Computed values

bare GaP(110), etch step *GaBr + HBr(g) → *GaBr-Br + H (on 1 P), where Br is shared with Ga (HBr splitting its H-Br bond; once the site has reacted with 1 HBr), 1.25 nm² cell
functional: RPBE//r2SCAN+rVV10
remark: not checked against measurements; a barrierless path may exist; a higher saddle may lie on the way; the product is barely a minimum; the saddle covers only a later part of the step; the saddle covers only part of the step
reverse activation energy: 0.07 eV

polar tetragonal (P4mm) PbTiO₃(001) slab between the (001) faces of two short-circuited iron electrodes, 17 cation planes thick, ending in PbO, bcc Fe strained to fit the film, abrupt single-domain model, planes counted from the interface that the polarization points away from
functional: r2SCAN+rVV10
remark: not checked against measurements
out-of-plane polar cation–anion displacement in cation layer 1: 0.43 Å
out-of-plane polar cation–anion displacement in cation layer 2: 0.27 Å
out-of-plane polar cation–anion displacement in cation layer 3: 0.42 Å
out-of-plane polar cation–anion displacement in cation layer 4: 0.30 Å
out-of-plane polar cation–anion displacement in cation layer 5: 0.40 Å
out-of-plane polar cation–anion displacement in cation layer 6: 0.30 Å

V_O–2H complex near the interface of SiO₂ on the polar GaN faces, 0.7 Å into the amorphous SiO2 from interface 1, the Ga face, (0001), of GaN against SiO2
functional: HSE
remark: one site in one model; shallow levels aren't counted; the passivant doesn't stay bonded at the defect
stable charge state at the VBM of GaN: 4 e
favored charge state under n-type-limit conditions, EF = EC of GaN: 0.00 e

β-SiC, boron–vacancy defect pair (B_C–Vac_C), 3C polytype, charge 0, spin 1/2, about Cs symmetry, nucleus: B with 4 Si at 1.92 to 1.97 Å, part of the defect, 4.62 Å from the atom with the most spin
functional: r2SCAN on HSE06 geometries
remark: in a test radical the isotropic part was over 25% off the all-electron value
isotropic component of the boron-11 hyperfine interaction: -1.85 MHz
b(¹¹B) (A∥ = a + 2b): 0.77 MHz

Si,Ce-codoped polar orthorhombic Hf₀.₅Zr₀.₅O₂ (Pca2₁) with 6.25% Si and 6.25% Ce on the cation sites, stress-free, one quasi-random Hf14Zr14Si2Ce2O64 cell
functional: r2SCAN+rVV10
mean strain-clamped static permittivity, electronic plus ionic: 27.0
static dielectric tensor component ε11 at fixed strain, with 1 along the long axis a: 20.4
ε22^S (static): 27.4
static dielectric constant along the polar c axis at fixed strain: 33.2

a-SiO₂ (4.1 OH/nm²), band of the bend of CH bonded to two C and Ru (mixed with the C-C stretch of CH bonded to two C and Ru; the highest in wavenumber of 4 such; 2 modes per cell) at the reacting site before the step O-H* + O-Ru(C5H5)* → (O)2Ru* + CpH (earlier: RuCp2 binds at O-H and loses Cp as CpH), 1.5 nm² cell
functional: GGA-PBEsol
remark: not checked against measurements; one small patch, and a learned potential made the glass
IIR per cell (E ⊥ surface): 1.0 km/mol

heavily doped CdTe (F-43m) with 6.25% substitution of Te by P ([P] = 9.0×10²⁰ cm⁻³), periodic array of neutral dopants, at the undoped r2SCAN+rVV10 lattice, no spin-orbit coupling
functional: TASK on r2SCAN geometries
remark: the same calculation in HSE06 missed its lab check
calculated host band gap change from the same number of free holes alone (jellium countercharge, no dopant atoms): 0.033 eV
upward shift of the absorption onset energy (pristine host, same hole density, uniform neutralising background): 0.393 eV
Drude effective mass of the pure host with as many valence-band holes on a homogeneous negative background: 0.646 m₀
unscreened plasma energy of the undoped host at the same hole concentration with a jellium background: 1.39 eV

diffusion of carbon along the Σ3 (111)[11̄0] symmetrical tilt grain boundary in face-centered cubic iridium
functional: r²SCAN
remark: this method missed its lab check
ΔE_sub of C relative to the most stable C state there: 0.35 eV
energy difference between interstitial C and the most stable state of C there: 0.00 eV

quartz-type GeO₂, nitrogen on the oxygen site, net spin 2 μB at charge +1 and 1 μB at charge 0
functional: DD-r2SCAN
remark: the same atoms are lower as another defect; such values missed their lab check
E_rel (q = +1, from the q = 0 geometry): 1.57 eV
Huang–Rhys S of the final charge state +1 after a vertical transition at the geometry of charge state 0: 53
effective harmonic phonon energy of the q = +1 potential energy curve in the +1/0 configuration coordinate diagram: 25 meV
E_rel (q = 0, from the q = +1 geometry): 1.82 eV
Huang–Rhys S of the final charge state 0 after a vertical transition at the geometry of charge state +1: 57
effective harmonic phonon energy of the q = 0 potential energy curve in the +1/0 configuration coordinate diagram: 28 meV

free monolayer of h-BN, one impact of a neutral 15 eV Ar atom, incident along the normal, aimed at a point 0.1 Å from the highest B atom, on a line that passes 0.10 Å from B at the top and 1.38 Å from N at the top, slab at 0 K, depths below the host's highest atom, negative above it
functional: r2SCAN molecular dynamics
remark: one trajectory, not a mean
projectile depth at 91.5 fs: -1.99 Å
projectile depth at 121.1 fs: -2.61 Å

non-crystalline In–Ga–Zn oxide with [In]:[Ga]:[Zn] = 1:1:2, O atom (bonded to 2 Ga and 1 Zn; 3.16 Å from the defect) at an O vacancy (charge 0; the missing O was bonded to 2 Ga and 1 Zn; nearest metals Zn at 1.5 Å, Ga at 1.8 Å, Ga at 2.1 Å, Zn at 3.1 Å and Zn at 3.3 Å)
functional: r²SCAN
remark: such values missed their lab check; a learned potential made the glass; includes a lasting rearrangement of the glass
¹⁷O quadrupolar coupling constant C_Q: 4.73 MHz
quadrupole asymmetry parameter η: 0.38

a free-standing (111) film of 3 cation layers cut from polar orthorhombic (Pca21) HfO2, polar axis c, with 4 × (O replaced by 2 F) on each face per 45 Å² cell
functional: r2SCAN+rVV10
remark: not checked against measurements; it may have no barrier to the lower form; only metastable
average bond distance in metal layer 1 counting from the positively polarised surface: 2.088 Å
average bond distance in metal layer 2 counting from the positively polarised surface: 2.121 Å
average bond distance in metal layer 3 counting from the positively polarised surface: 2.090 Å

theta-Al₂O₃ [C2/m, #12], carbon–vacancy defect pair (C_O–Vac_O), in the lowest form on its migration path
functional: r²SCAN
remark: a rival form or path lies close; not checked against measurements
charge-state -2 relaxation volume, Fermi level pinned to the valence band edge: 8.7 Å3
charge-state -2 relaxation volume, Fermi level pinned to the conduction band edge: -5.7 Å3

NH₂/H-terminated AlN(101̄0) (one NH₂ on each top-layer Al, one H on each top-layer N), N atom (in C2H8AlN2; bonded to H, N and Al; accepting 2 H bonds from N, donating an H bond to N) of the adsorbed product of the step N-AlEt2* + N2H4 → N-AlEt(NHNH2)* + C2H6 (earlier: AlEt3 monomer binds at N-H and loses Et as C2H6), coverage 1.08 per nm²
functional: r2SCAN ΔSCF on r2SCAN+rVV10 geometries
remark: not checked against measurements; the product may have lower forms
N 1s XPS chemical shift referenced to the N atom bonded to N and 2 H in the free N₂H₄ molecule: -3.72 eV
N 1s BE shift due to initial-state effects (ref. N bound to 2 H and N in N₂H₄ vapour): -1.36 eV
final-state contribution to the N 1s core-level shift relative to N bonded to 2 H and N in gas-phase N₂H₄: -2.36 eV

the reaction NiCp(NO)* → Ni(NO)* + (Cp)* on Al/Ni-terminated NiAl(110) precovered with 22.4 Ni per nm², 0.94 nm² cell
functional: rev-vdW-DF2
remark: this method missed its lab check on clean surfaces' barriers; the surface itself rearranges; the layer rearranges into a higher form than its reference, and a lower one may exist; only an estimate, as no saddle converged
saddle-point energy with respect to the gaseous reactant: -3.11 eV

the reactant complex of the gas-phase protolysis WBr5 + H2O2 → W(OOH)Br4 + HBr, doublet
functional: ωB97X-D3(BJ)
entropy minus the summed entropies of the isolated reactants, all at 1 bar and 298 K: -164.9 J/(mol K)
Hirshfeld group charge Q of the atoms originating from the first reactant: -0.13 e
spin density summed over the first reactant's atoms: 1.00

HfF₄ (100), ligand transfer F* + AlCl2(CH3) → Cl* + AlFCl(CH3), which hands Cl to a top Hf atom (originally bonded to 6 F), 1.52 nm² cell
functional: HSE06-D3(BJ)//r2SCAN+rVV10
remark: not checked against measurements
adsorption energy before reaction (negative if bound): -1.72 eV
E_rxn, isolated reactants to isolated products: -0.02 eV
energy change from the separated reactants to the products as adsorbed, desorption not included: -1.85 eV
desorption energy of the product molecule: 1.83 eV

bare TiN(100), surface Ti atom (bonded to 5 N, and to C of the adsorbate; 0.2 Å above the adsorbate-free surface's top heavy atom) beside the adsorbed product of the step InMe3 → InMe2* + Me*, coverage 0.86 per nm²
functional: r2SCAN+rVV10
remark: the product may have lower forms
min. Ti-N bond distance: 2.11 Å
maximum bond distance r_max(Ti–N): 2.30 Å
Ti(surface)-C(adsorbate) bond distance: 2.14 Å

gaseous Cr(CO)4(CNMe), name: tetracarbonyl(methyl isocyanide)chromium
functional: ωB97M-V//ωB97X-D3(BJ)
remark: not checked against measurements
adiabatic electron affinity Eea: 1.35 eV
vertical electron detachment energy of the anion: 1.96 eV

free-standing wurtzite (P6_3mc) ZnO(101̄0) slab with 6 cation layers, 2×1 cell, bare, doped with 1 In for Zn and 1 N for O per 34 Å² cell, dopants in the middle layers
functional: r2SCAN+rVV10
remark: not checked against measurements; the k-mesh can miss a band edge
ionisation potential averaged over the two faces: 5.80 eV
electron affinity χ (two-surface average): 4.89 eV
calculated E_gap (counting any surface states): 0.9 eV

Hf_Ni defect at a site 3.4 Å under the (100) surface of ferromagnetically ordered Ni
functional: r2SCAN+rVV10 on rescaled rev-vdW-DF2 geometries
remark: the same calculation in rev-vdW-DF2 missed its lab check on pure metals
Hf-for-Ni substitutional energy E_subst (reference states: pure solid Hf, pure ferromagnetic solid Ni): -0.83 eV
E_seg (vs. equivalent site 5.2 Å deep, negative when this site is preferred): 0.05 eV

Zr [P63/mmc], Na migration by the vacancy mechanism, on Zr's site, paired with a vacancy of Zr
functional: PBEsol on r2SCAN geometries
remark: the same calculation in r2SCAN missed its lab check on differences between solutes
intrinsic diffusion activation energy (equilibrium vacancies): 2.61 eV
extrinsic diffusion activation energy (fixed vacancy concentration): 0.43 eV

non-crystalline In–Ga–Zn oxide with [In]:[Ga]:[Zn] = 1:1:4, In atom (bonded to 5 O at 2.07 to 2.28 Å), defect-free, quenched sample 6
functional: r2SCAN with semicore states
remark: such values missed their lab check, which had only other elements; a learned potential made the glass
¹¹⁵In nuclear quadrupole coupling constant (C_Q): -293 MHz

Pd2Al3 [P-3m1], free-standing 1.03 nm thick (0001) film, 10 atomic layers, both faces Al-terminated and cut 1.02 Å above the next Pd layer, 300 K, current along [11-20]
functional: RPBE on rescaled r2SCAN geometries
remark: not checked against measurements
ballistic conductance per unit width: 6.94 G₀/nm
ballistic electrical conductance divided by cross-section area: 0.514 ×10¹⁵ S/m²
ballistic conductance per area normalized to the bulk value: 0.942
bulk-normalized conductivity (CRTA, same τ as bulk): 0.990